Within HISS, an oxygen vacancy close to the interface between amorphous SiO2 and (-201) β-Ga2O3 (3.1 Å from interface 2 in a-SiO2, coordinated by 2 Si) (remark: one site in one model; includes a wider rearrangement of the stack; its rebonding leaves an atom further out short of a bond; not converged with the cell's size; the same calculation in HSE06 missed its lab check) is found to have an ε(+2/0) above the β-Ga2O3 valence band maximum of 3.64 eV.

Within HISS, a NH-decorated O vacancy near the interface of amorphous Al2O3 on a β-Ga2O3(-201) substrate (distance from interface 1 into the amorphous Al2O3: 1.1 Å) (remark: one site in one model; a metastable level in HSE06; the passivant doesn't stay bonded at the defect; its depth differs with its charge; the same calculation in HSE06 missed its lab check) is found to have an ε(+2/+1) above the β-Ga2O3 valence band maximum of 1.90 eV.